First-principles data

Calculations on Cl₂ on partially silylated alpha-cristobalite SiO₂(101) with 2.4 OSiMe3 and 2.4 OH per nm² (associative (non-dissociative) adsorption at 0.61 nm⁻²) with RPBE-D3//r2SCAN+rVV10 (remark: not checked against measurements; distant slab atoms move, so it may depend on the cell's size; one of several forms of this termination; at best metastable, as a reacted form is lower in r2SCAN+rVV10) yield an adsorption energy (negative if bound) of -0.29 eV.